Calculated properties

PBE predicts that a neutral Pb vacancy defect (Vac_Pb) in B1 PbSe (Se-rich case, periodic cell with 32 atoms) (remark: doubtful) has an E_f of 1.13 eV.